Calculated properties

the reaction AlHI2* → AlHI* + I* on Al-terminated Al3Ti(110) was studied in r2SCAN+rVV10//rev-vdW-DF2 (remark: the same calculation in rev-vdW-DF2 missed its lab check), where its transition-state energy relative to the adsorbed reactant equals 0.28 eV and its energy of the activated complex relative to the reactant in the gas phase equals -2.21 eV. Within ωB97X-D3(BJ), the post-reaction complex for the gas-phase ligand metathesis SnCl4 + Al(CH3)3 → Sn(CH3)Cl3 + Al(CH3)2Cl (calculated as a singlet) is found to have an aluminum–chlorine distance for the bond that the reaction forms of 2.20 Å and an aluminum-chlorine bond order from Mayer analysis for the bond that the reaction forms of 0.82. H loss from adsorbed C2H2 to give CHC* and H* on the Al/Ni termination of NiAl(110) after preadsorption of 3.2 I atoms nm⁻² (supercell area of 0.94 nm²) was studied in rev-vdW-DF2 (remark: the barrier may be too high, as the path starts above the reactants' lowest state), where its transition-state C–H bond length for the bond being broken equals 1.56 Å, its transition-state imaginary-mode wavenumber with immobile slab atoms, sign dropped equals 794 cm^-1, its net adsorbate charge at the transition state from Bader analysis equals -1.56 e and its zero-point energy contribution to the forward activation barrier equals -0.16 eV. The reaction C5H13O2Si* + H* → C3H8 + C2H6O2Si* at a full inhibitor layer of trimethoxy(propyl)silane (bound by Si(nPr)(OMe)3 + H* → SiC5H13O2* + CH4O; 2.0 per nm²) on OH-terminated amorphous TiO2 (4.1 OH nm⁻²) (surface cell area 1.46 nm²) was studied in optB88-vdW//r2SCAN+rVV10 (remark: r2SCAN+rVV10 missed its lab check on layers' densities and losses; one patch of a glass that a learned potential made; other bonds change too), where its reaction energy with products adsorbed equals 0.02 eV, its reaction energy to the separated products equals 0.40 eV and its desorption energy of the gaseous by-product equals 0.38 eV. Within transition-state theory on optB88-vdW//r2SCAN+rVV10, the reaction O-H* + Ti(NMe2)4 → O-Ti(NMe2)3* + HNMe2 (Ti(NMe2)4 = tetrakis(dimethylamido)titanium) on methyl-functionalized amorphous SiO2 (model of SiOCH) with 2.8 Si-CH3/nm² and 1.4 OH/nm² (at a gas pressure of 10 Pa, in a 1.45 nm² simulation cell) (remark: r2SCAN+rVV10 missed its lab check on sticking probabilities; an upper limit; no saddle was found; one patch of a glass that a learned potential made; the slab may have a lower form) is found to have a log10 of the reaction probability per impingement at T = 250 °C of 0.0. Within transition-state theory on r2SCAN+rVV10, the reaction GeH2* → Ge* + H2(g) (elimination from an adsorbed fragment; the group's H leaves with one of its own H atoms) bridging neighbouring atoms of two dimers in one row (Ge and Ge) on otherwise hydrogen-terminated Si(001) 2x1 surface whose outermost substrate layer is Ge (2.36 nm² supercell) (remark: not checked against measurements; a lower path may exist) is found to have a log k (base 10, s⁻¹), 400 °C of 2.2, a log k (base 10, s⁻¹), 600 °C of 4.9, a log k (base 10, s⁻¹), 800 °C of 6.6 and a log k (base 10, s⁻¹), 1000 °C of 7.8. Within DD-PBE0 on HSE06 geometries, a Na dopant on a Ga site in gallium mononitride (GaN) (charge +1, spin 3/2, about C3v symmetry, nucleus: Na with 4 N at 2.22 to 2.23 Å, part of the defect, 2.23 Å from the atom with the most spin) is found to have a ²³Na NQCC of -1.73 MHz and a spin-up minus spin-down electron count in the atom's Voronoi cell of 0.067 electrons. Sn(NMe2)4 adsorbed on hydroxylated hexagonal La2O3(0001), with 10.0 OH per nm² (intact molecule, surface coverage 0.83 nm^-2) was studied in rev-vdW-DF2//r2SCAN+rVV10 (remark: not checked against measurements; one of several forms of this termination; the surface is metastable, as it has a lower form; a bond of the surface opens), where its binding energy to the surface (negative if bound) equals -1.13 eV. Within r2SCAN+rVV10, HfO2:Al (Pca2₁, 6.25% cation-site substitution, 1.56% of O sites vacant for charge balance) (no applied stress, one quasirandom Hf30Al2O63 supercell, single-domain homogeneous reversal, Pbcm-mediated, O crossing from one side of the cation planes to the other) is found to have a transition-state volume per cation of 32.03 Å³ and a calculated VBM–CBM gap (at the transition state) of 4.0 eV. O_i in a-In-Ga-Zn-O (In:Ga:Zn = 2:1:3) (site average, E_F at the conduction-band edge, referenced to ½O2) was studied in r²SCAN (remark: a learned potential made the glass; not checked against measurements, and a related check on crystals missed), where its formation energy at charge 0 equals 0.64 eV and its formation energy at charge -2 equals -0.56 eV. the transition state of the gas-phase addition OsO4 + H2 → OsH(O)3(OH) (singlet path) was studied in ωB97X-D3(BJ), where its absolute value of the imaginary frequency equals 2069 cm^-1, its length of the extra osmium-hydrogen bond connecting the two reaction partners equals 1.93 Å, its Mayer bond order (MBO) of the additional Os–H bond linking the reactants equals 0.20 and its Hirshfeld fragment charge (first reactant) equals -0.03 e. The reaction O-[C5H13O2Si]* + Hf(MeCp)2Me(OMe) → O-Hf(MeCp)2(OMe)* + [C5H13O2Si]Me* (Hf(MeCp)2Me(OMe) = methoxo(methyl)bis(methylcyclopentadienyl)hafnium) at a full inhibitor layer of trimethoxy(propyl)silane (bound by Si(nPr)(OMe)3 + H* → SiC5H13O2* + CH4O; 2.5 per nm²), less one molecule per cell, on OH-terminated amorphous HfO2 (6.7 OH nm⁻²) (surface cell area 1.19 nm²) was studied in HSE06-D3(BJ)//r2SCAN+rVV10 (remark: not checked against measurements; a spectator ligand has slipped on or left its metal; an unconfirmed saddle; one patch of a glass that a learned potential made), where its TS energy relative to separated reactants equals 0.98 eV and its activation energy from the adsorbed state equals 2.19 eV.